S3Zr2 (010) (C2/m, monoclinic), 10.7 Å thick
functional: BEEF-vdW
remark: doubtful: it includes the strain energy of another functional's geometry
surface energy per unit area: 0.70 J/m2

CuGaO3SSr2 (100) (P4/nmm, tetragonal), 7.7 Å thick
functional: DFT (r2SCAN)
surface energy per unit area: 0.96 J/m2

CoSnY (100) (Pnma, orthorhombic), 10.8 Å thick
functional: r²SCAN+rVV10
surface energy per unit area: 1.67 J/m2

fcc nickel (111), 18.0 Å thick
functional: DFT (PBEsol)
surface energy per unit area: 2.26 J/m2
measured: Ni (Fm-3m): mean surface energy = 2.28 J/m² (crystal-vapor)

ordered Cd0.8Hg0.2Te (100) (I-4m2, tetragonal), 6.9 Å thick
functional: DFT (PBEsol)
surface energy per unit area: 0.27 J/m2

Mo3NbTi2 (010) (Amm2, orthorhombic), 8.7 Å thick
functional: DFT (PBEsol)
surface energy per unit area: 2.59 J/m2

C2Ga2MoTa3 (11-20) (P3m1, trigonal), 6.2 Å thick
functional: HISS+SOC
remark: doubtful: it includes the strain energy of another functional's geometry
surface energy per unit area: 2.76 J/m2

AsGa5NP3 (11-20) (R3m, rhombohedral), 7.5 Å thick
functional: DFT (r2SCAN)
surface energy per unit area: 0.59 J/m2

cobalt phosphoselenide (001) (Pbca, orthorhombic), 5.5 Å thick
functional: WC
remark: doubtful: it includes the strain energy of another functional's geometry
surface energy per unit area: 0.73 J/m2

AlCo8 (100) (I4/mmm, tetragonal), 11.1 Å thick
functional: DFT (PBEsol)
surface energy per unit area: 3.02 J/m2

GeIr (100) (Pnma, orthorhombic), 8.3 Å thick
functional: DFT (PBEsol)
surface energy per unit area: 2.36 J/m2

Hg2U (10-10) (P6/mmm, hexagonal), 17.6 Å thick
functional: WC
remark: doubtful: it includes the strain energy of another functional's geometry
surface energy per unit area: 1.15 J/m2

NiPRh (10-10) (P-62m, hexagonal), 15.3 Å thick
functional: DFT (r2SCAN)
surface energy per unit area: 1.65 J/m2

Cd5S2SeTe2 (Cm), (010) surface, 4.3 Å film
functional: DFT (LDA)
remark: doubtful: it includes the strain energy of another functional's geometry
surface energy per unit area: 0.34 J/m2

RbScS2 (R-3m), (11-20) surface, 7.6 Å film
functional: WC
surface energy per unit area: 0.55 J/m2

AsLa4Te3 (10-10) (R-3m, rhombohedral), 5.1 Å thick
functional: DFT (PBEsol)
surface energy per unit area: 0.80 J/m2

EuVO4 (I41/a), (001) surface, 5.7 Å film
functional: DFT (PBEsol)
surface energy per unit area: 0.62 J/m2

BaPd2P4 (I4/mmm), (100) surface, 13.6 Å film
functional: rVV10
surface energy per unit area: 0.67 J/m2

Ir3Al4 (R-3m), (0001) surface, 20.2 Å film
functional: DFT (r2SCAN)
surface energy per unit area: 1.73 J/m2

Ag7Cu2 (100) (C2/m, monoclinic), 4.3 Å thick
functional: PET-MAD-S 1.6 (machine-learned potential)
surface energy per unit area: 1.18 J/m2

InNb4Se4Te4 (001) (F-43m, cubic), 11.0 Å thick
functional: r²SCAN+D3(BJ)-ATM
remark: doubtful: it includes the strain energy of another functional's geometry
surface energy per unit area: 0.33 J/m2

OsP4Ru (110) (P2/m, monoclinic), 12.6 Å thick
functional: vdW-DF-cx
remark: doubtful: it includes the strain energy of another functional's geometry
surface energy per unit area: 2.01 J/m2

Cd3MgS3Se (11-20) (P3m1, trigonal), 4.1 Å thick
functional: DFT (LDA)
remark: doubtful: it includes the strain energy of another functional's geometry
surface energy per unit area: 0.45 J/m2

MgTi2Nb (P4/mmm), (110) surface, 7.0 Å film
functional: DFT (r2SCAN)
surface energy per unit area: 1.80 J/m2

GeRuSi (001) (P4/nmm, tetragonal), 16.1 Å thick
functional: hybrid DFT (HSE06)
remark: doubtful: it includes the strain energy of another functional's geometry
surface energy per unit area: 1.19 J/m2

Ca2Pd6Si (0001) (R-3m, rhombohedral), 5.0 Å thick
functional: HISS
remark: doubtful: it includes the strain energy of another functional's geometry
surface energy per unit area: 1.05 J/m2

Cr4Mo (100) (I4/m, tetragonal), 16.1 Å thick
functional: DFT (LDA)
remark: doubtful: it includes the strain energy of another functional's geometry
surface energy per unit area: 3.55 J/m2

AlAu3Ga2 (001) (Pmmn, orthorhombic), 5.2 Å thick
functional: N12
remark: doubtful: it includes the strain energy of another functional's geometry
surface energy per unit area: 0.75 J/m2

InNbZr2 (110) (P4/mmm, tetragonal), 7.5 Å thick
functional: LDA (VWN)
remark: doubtful: it includes the strain energy of another functional's geometry
surface energy per unit area: 1.82 J/m2

Al2Co3Ti (110) (P4/mmm, tetragonal), 4.1 Å thick
functional: DFT (LDA)
remark: doubtful: it includes the strain energy of another functional's geometry
surface energy per unit area: 2.52 J/m2

Ba2I2MgS2 (100) (I4/mmm, tetragonal), 12.4 Å thick
functional: DFT (r2SCAN)
surface energy per unit area: 0.46 J/m2

NbGa (I41/amd), (101) surface, 10.7 Å film
functional: DFT (PBEsol)
surface energy per unit area: 2.53 J/m2